Computed values

Within DD-r²SCAN, the Ca_{Ga}-H_{i} associate in GaN (gallium mononitride) (in its lowest form at each charge) (remark: not checked against measurements) is found to have a lowest principal value of the elastic dipole (positive if it expands the crystal) (charge 0) of 14.7 eV, a middle principal value of the elastic dipole (positive if it expands the crystal) (charge 0) of 17.5 eV and a highest principal value of the elastic dipole (positive if it expands the crystal) (charge 0) of 18.4 eV. Within DD-r²SCAN, the C_{O}-Sr_{Zr} associate in monoclinic zirconium(IV) oxide (in its lowest form at each charge) (remark: not checked against measurements) is found to have a lowest principal value of the elastic dipole (positive if it expands the crystal) (charge 0) of 10.2 eV, a middle principal value of the elastic dipole (positive if it expands the crystal) (charge 0) of 16.6 eV and a highest principal value of the elastic dipole (positive if it expands the crystal) (charge 0) of 19.4 eV. The Sn_{Ga}-V_{As} associate in GaAs (gallium monoarsenide) (in its lowest form at each charge) was studied in DFT (r2SCAN), where its lowest principal value of the elastic dipole (positive if it expands the crystal) (charge 0) equals -11.1 eV, its middle principal value of the elastic dipole (positive if it expands the crystal) (charge 0) equals -3.1 eV and its highest principal value of the elastic dipole (positive if it expands the crystal) (charge 0) equals 3.5 eV. The Mg_{Al}-Zr_{Al} associate in α-aluminum(III) oxide (in its lowest form at each charge) was studied in hybrid DFT (HSE06) (remark: not checked against measurements), where its lowest principal value of the elastic dipole (positive if it expands the crystal) (charge 0) equals 20.2 eV, its middle principal value of the elastic dipole (positive if it expands the crystal) (charge 0) equals 23.6 eV and its highest principal value of the elastic dipole (positive if it expands the crystal) (charge 0) equals 25.7 eV. Within DFT (r2SCAN), the C_{N}-Ga_{Al} associate in AlN (aluminium nitride) (in its lowest form at each charge) (remark: not checked against measurements) is found to have a lowest principal value of the elastic dipole (positive if it expands the crystal) (charge -1, Fermi level at the valence band top) of 1.8 eV, a middle principal value of the elastic dipole (positive if it expands the crystal) (charge -1, Fermi level at the valence band top) of 11.8 eV and a highest principal value of the elastic dipole (positive if it expands the crystal) (charge -1, Fermi level at the valence band top) of 11.8 eV. Within DD-r²SCAN, a vacancy of Ga next to interstitial H in zinc-blende GaSb (F-43m) (in its lowest form at each charge) (remark: not checked against measurements) is found to have a lowest principal value of the elastic dipole (positive if it expands the crystal) (charge -2, Fermi level at the valence band top) of -4.9 eV, a middle principal value of the elastic dipole (positive if it expands the crystal) (charge -2, Fermi level at the valence band top) of -3.4 eV and a highest principal value of the elastic dipole (positive if it expands the crystal) (charge -2, Fermi level at the valence band top) of -3.4 eV. Sc on Sn's site in rutile SnO2 (P42/mnm) (in its lowest form at each charge) was studied in DD-r²SCAN (remark: the supercell may bias an open shell's anisotropy; not checked against measurements), where its lowest principal value of the elastic dipole (positive if it expands the crystal) (charge +1, Fermi level at the valence band top) equals -2.7 eV, its middle principal value of the elastic dipole (positive if it expands the crystal) (charge +1, Fermi level at the valence band top) equals 6.9 eV and its highest principal value of the elastic dipole (positive if it expands the crystal) (charge +1, Fermi level at the valence band top) equals 15.3 eV. Within hybrid DFT (HSE06), an Os_{Ge} center in tetragonal germanium(IV) oxide (in its lowest form at each charge) (remark: the spin is unsure; the supercell may bias an open shell's anisotropy; not checked against measurements) is found to have a lowest principal value of the elastic dipole (positive if it expands the crystal) (charge +1, Fermi level at the valence band top) of 5.4 eV, a middle principal value of the elastic dipole (positive if it expands the crystal) (charge +1, Fermi level at the valence band top) of 9.0 eV and a highest principal value of the elastic dipole (positive if it expands the crystal) (charge +1, Fermi level at the valence band top) of 12.0 eV. Within hybrid DFT (HSE06), the Mg_{In}-Se_{P} associate in InP (indium monophosphide) (in its lowest form at each charge) is found to have a lowest principal value of the elastic dipole (positive if it expands the crystal) (charge 0) of 1.2 eV, a middle principal value of the elastic dipole (positive if it expands the crystal) (charge 0) of 1.8 eV and a highest principal value of the elastic dipole (positive if it expands the crystal) (charge 0) of 1.8 eV. The W_{Hf}-Y_{Zr} associate in HfZrO4 (hafnium zirconate) (Pc, No. 7) (an ordered alloy, in its lowest form at each charge) was studied in DD-r²SCAN (remark: not checked against measurements), where its lowest principal value of the elastic dipole (positive if it expands the crystal) (charge +1, Fermi level at the valence band top) equals -1.2 eV, its middle principal value of the elastic dipole (positive if it expands the crystal) (charge +1, Fermi level at the valence band top) equals 2.6 eV and its highest principal value of the elastic dipole (positive if it expands the crystal) (charge +1, Fermi level at the valence band top) equals 7.8 eV. Within DFT (r2SCAN), the Mg_{Si}-C_{i} associate in 4H-carborundum (P63mc, No. 186) (in its lowest form at each charge) (remark: not checked against measurements) is found to have a lowest principal value of the elastic dipole (positive if it expands the crystal) (charge -1, Fermi level at the valence band top) of 14.3 eV, a middle principal value of the elastic dipole (positive if it expands the crystal) (charge -1, Fermi level at the valence band top) of 22.6 eV and a highest principal value of the elastic dipole (positive if it expands the crystal) (charge -1, Fermi level at the valence band top) of 38.6 eV. Within DFT (r2SCAN), the N_{O}-Si_{Al} associate in rhombohedral lanthanum aluminium oxide (in its lowest form at each charge) (remark: rough, as the host's stress is far from linear; not checked against measurements) is found to have a lowest principal value of the elastic dipole (positive if it expands the crystal) (charge 0) of -5.3 eV, a middle principal value of the elastic dipole (positive if it expands the crystal) (charge 0) of -4.3 eV and a highest principal value of the elastic dipole (positive if it expands the crystal) (charge 0) of -1.0 eV. Within DFT-PBEsol, the Au_{Ta}-V_{Ta} associate in theta-tantalum(III) nitride (in the lowest form on its migration path) (remark: a rival form or path lies close; not checked against measurements) is found to have a lowest principal value of the elastic dipole (positive if it expands the crystal) of -17.5 eV, a middle principal value of the elastic dipole (positive if it expands the crystal) of 5.7 eV and a highest principal value of the elastic dipole (positive if it expands the crystal) of 6.0 eV. The C_{Ge}-V_{Ge} associate in Ge (germanium) (in its lowest form at each charge) was studied in DD-r²SCAN, where its lowest principal value of the elastic dipole (positive if it expands the crystal) (charge -2, Fermi level at the valence band top) equals -22.1 eV, its middle principal value of the elastic dipole (positive if it expands the crystal) (charge -2, Fermi level at the valence band top) equals -13.7 eV and its highest principal value of the elastic dipole (positive if it expands the crystal) (charge -2, Fermi level at the valence band top) equals -7.3 eV. Within HSEsol, the Li_{Be}-Li_{Be} associate in bromellite (beryllium monoxide) (in its lowest form at each charge) (remark: not checked against measurements) is found to have a lowest principal value of the elastic dipole (positive if it expands the crystal) (charge -1, Fermi level at the valence band top) of 4.1 eV, a middle principal value of the elastic dipole (positive if it expands the crystal) (charge -1, Fermi level at the valence band top) of 18.8 eV and a highest principal value of the elastic dipole (positive if it expands the crystal) (charge -1, Fermi level at the valence band top) of 19.0 eV. Within DFT (r2SCAN), the Hf_{Si}-O_{i} associate in β-trisilicon tetranitride (in its lowest form at each charge) (remark: not checked against measurements) is found to have a lowest principal value of the elastic dipole (positive if it expands the crystal) (charge -2, Fermi level at the valence band top) of 13.3 eV, a middle principal value of the elastic dipole (positive if it expands the crystal) (charge -2, Fermi level at the valence band top) of 25.9 eV and a highest principal value of the elastic dipole (positive if it expands the crystal) (charge -2, Fermi level at the valence band top) of 32.2 eV.